Computed values

| Crystal | Space group | Theory | Result |
|---|---|---|---|
| La2RhAgC | P4/mmm | r2SCAN meta-GGA | electric field gradient (EFG) V_zz at lanthanum nuclei -27.5 ×10²¹ V/m²; η_Q(La) 0.28; magnitude of the La quadrupole coupling constant 137 MHz; highest nuclear quadrupole resonance frequency of lanthanum 29.1 MHz; electric field gradient (EFG) V_zz at rhodium nuclei -20.7 ×10²¹ V/m²; η_Q(Rh) 0.00 |
| K6Cl5F | C2/m | r²SCAN+rVV10 | electric field gradient (EFG) V_zz at fluorine nuclei 0.057 ×10²¹ V/m²; η_Q(F) 0.51 |
| Y2Al3Ge2 | C2/m | r2SCAN meta-GGA | electric field gradient (EFG) V_zz at yttrium nuclei -2.27 ×10²¹ V/m²; η_Q(Y) 0.62; electric field gradient (EFG) V_zz at germanium nuclei 7.69 ×10²¹ V/m²; η_Q(Ge) 0.43; magnitude of the Ge quadrupole coupling constant 36.5 MHz; highest nuclear quadrupole resonance frequency of germanium 5.99 MHz |
| RbZn2In2F7 | R32 | r2SCAN meta-GGA | electric field gradient (EFG) V_zz at rubidium nuclei 1.30 ×10²¹ V/m²; η_Q(Rb) 0.00; magnitude of the Rb quadrupole coupling constant 4.19 MHz; highest nuclear quadrupole resonance frequency of rubidium 2.09 MHz; electric field gradient (EFG) V_zz at zinc nuclei 3.96 ×10²¹ V/m²; η_Q(Zn) 0.00 |
| Ta2Be17 | R-3m | r2SCAN meta-GGA | electric field gradient (EFG) V_zz at tantalum nuclei 2.33 ×10²¹ V/m²; η_Q(Ta) 0.00; magnitude of the Ta quadrupole coupling constant 178 MHz; highest nuclear quadrupole resonance frequency of tantalum 38.2 MHz |
| NaTlNiCl6 | P-31c | r²SCAN+U+rVV10 | electric field gradient (EFG) V_zz at sodium nuclei -0.133 ×10²¹ V/m²; η_Q(Na) 0.00; magnitude of the Na quadrupole coupling constant 0.334 MHz; highest nuclear quadrupole resonance frequency of sodium 0.167 MHz; electric field gradient (EFG) V_zz at thallium nuclei 4.40 ×10²¹ V/m²; η_Q(Tl) 0.00 |
| Y2BiIrO8 | Cmmm | r2SCAN meta-GGA | electric field gradient (EFG) V_zz at yttrium nuclei 3.56 ×10²¹ V/m²; η_Q(Y) 0.34; electric field gradient (EFG) V_zz at bismuth nuclei 43.2 ×10²¹ V/m²; η_Q(Bi) 0.29; magnitude of the Bi quadrupole coupling constant 441 MHz; highest nuclear quadrupole resonance frequency of bismuth 73.0 MHz |
| Ga4Sn | C2/m | r2SCAN meta-GGA | electric field gradient (EFG) V_zz at tin nuclei 5.33 ×10²¹ V/m²; η_Q(Sn) 0.14 |
| Sc2Pt3Si5 | Ibam | r2SCAN meta-GGA | electric field gradient (EFG) V_zz at scandium nuclei -3.10 ×10²¹ V/m²; η_Q(Sc) 0.29; magnitude of the Sc quadrupole coupling constant 16.5 MHz; highest nuclear quadrupole resonance frequency of scandium 3.51 MHz |
| Hf4NiCuSb2 | Pm | r2SCAN meta-GGA | electric field gradient (EFG) V_zz at nickel nuclei -4.67 ×10²¹ V/m²; η_Q(Ni) 0.07; magnitude of the Ni quadrupole coupling constant 18.3 MHz; highest nuclear quadrupole resonance frequency of nickel 9.16 MHz; electric field gradient (EFG) V_zz at copper nuclei -3.76 ×10²¹ V/m²; η_Q(Cu) 0.23 |
| CsYTe4 | P4/nbm | r²SCAN+rVV10 | electric field gradient (EFG) V_zz at cesium nuclei -5.87 ×10²¹ V/m²; η_Q(Cs) 0.00; magnitude of the Cs quadrupole coupling constant 0.487 MHz; highest nuclear quadrupole resonance frequency of cesium 0.104 MHz; electric field gradient (EFG) V_zz at yttrium nuclei 1.97 ×10²¹ V/m²; η_Q(Y) 0.00 |
| La2CoAl8 | P4/mmm | r2SCAN meta-GGA | electric field gradient (EFG) V_zz at lanthanum nuclei 1.80 ×10²¹ V/m²; η_Q(La) 0.00; magnitude of the La quadrupole coupling constant 8.96 MHz; highest nuclear quadrupole resonance frequency of lanthanum 1.92 MHz; electric field gradient (EFG) V_zz at cobalt nuclei -1.77 ×10²¹ V/m²; η_Q(Co) 0.00 |
| RaPtCl5 | C2/c | r²SCAN+rVV10 | electric field gradient (EFG) V_zz at radium nuclei 12.9 ×10²¹ V/m²; η_Q(Ra) 0.36 |
| Cs2ZnBiH | P2_1/m | r²SCAN+rVV10 | electric field gradient (EFG) V_zz at zinc nuclei 14.7 ×10²¹ V/m²; η_Q(Zn) 0.17; magnitude of the Zn quadrupole coupling constant 43.3 MHz; highest nuclear quadrupole resonance frequency of zinc 12.9 MHz; electric field gradient (EFG) V_zz at bismuth nuclei 28.3 ×10²¹ V/m²; η_Q(Bi) 0.55 |
| La5Pd2Ge5 | C2/m | r2SCAN meta-GGA | electric field gradient (EFG) V_zz at palladium nuclei 18.1 ×10²¹ V/m²; η_Q(Pd) 0.12; magnitude of the Pd quadrupole coupling constant 289 MHz; highest nuclear quadrupole resonance frequency of palladium 86.5 MHz |
| CsYMo2O8 | P2/c | r2SCAN meta-GGA | electric field gradient (EFG) V_zz at molybdenum nuclei -8.02 ×10²¹ V/m²; η_Q(Mo) 0.41; magnitude of the Mo quadrupole coupling constant 4.27 MHz; highest nuclear quadrupole resonance frequency of molybdenum 1.24 MHz |
| La6SiP2Se3 | C2/m | r²SCAN+rVV10 | electric field gradient (EFG) V_zz at silicon nuclei 0.22 ×10²¹ V/m²; η_Q(Si) 0.30; electric field gradient (EFG) V_zz at phosphorus nuclei 0.52 ×10²¹ V/m²; η_Q(P) 0.39 |
| La3(BO3)S3 | P-1 | r2SCAN meta-GGA | electric field gradient (EFG) V_zz at boron nuclei 2.68 ×10²¹ V/m²; η_Q(B) 0.02; magnitude of the B quadrupole coupling constant 2.63 MHz; highest nuclear quadrupole resonance frequency of boron 1.31 MHz |
| FeCu2 | I4/mmm | r2SCAN meta-GGA | electric field gradient (EFG) V_zz at iron nuclei 6.03 ×10²¹ V/m²; η_Q(Fe) 0.00; electric field gradient (EFG) V_zz at copper nuclei -0.57 ×10²¹ V/m²; η_Q(Cu) 0.00; magnitude of the Cu quadrupole coupling constant 3.03 MHz; highest nuclear quadrupole resonance frequency of copper 1.51 MHz |
| AuNbS2 | P-6m2 | r2SCAN meta-GGA | electric field gradient (EFG) V_zz at niobium nuclei -6.20 ×10²¹ V/m²; η_Q(Nb) 0.00; magnitude of the Nb quadrupole coupling constant 48.0 MHz; highest nuclear quadrupole resonance frequency of niobium 8.00 MHz; electric field gradient (EFG) V_zz at sulfur nuclei 5.38 ×10²¹ V/m²; η_Q(S) 0.00 |
| Ag3NpI2Br6 | C2/m | r²SCAN+U | electric field gradient (EFG) V_zz at iodine nuclei -47.2 ×10²¹ V/m²; η_Q(I) 0.42; magnitude of the I quadrupole coupling constant 785 MHz; highest nuclear quadrupole resonance frequency of iodine 228 MHz |
| LuAlCO | P6_3mc | r2SCAN meta-GGA | electric field gradient (EFG) V_zz at lutetium nuclei 8.24 ×10²¹ V/m²; η_Q(Lu) 0.00; magnitude of the Lu quadrupole coupling constant 695 MHz; highest nuclear quadrupole resonance frequency of lutetium 149 MHz; electric field gradient (EFG) V_zz at aluminum nuclei -0.091 ×10²¹ V/m²; η_Q(Al) 0.00 |
| Ca2TiNbN4 | P2/m | r2SCAN meta-GGA | electric field gradient (EFG) V_zz at titanium nuclei 0.70 ×10²¹ V/m²; η_Q(Ti) 0.83; magnitude of the Ti quadrupole coupling constant 4.18 MHz; highest nuclear quadrupole resonance frequency of titanium 0.830 MHz; electric field gradient (EFG) V_zz at niobium nuclei 1.90 ×10²¹ V/m²; η_Q(Nb) 0.70 |
| KTlAgCl4 | Cmcm | r²SCAN+rVV10 | electric field gradient (EFG) V_zz at silver nuclei -4.89 ×10²¹ V/m²; η_Q(Ag) 0.00 |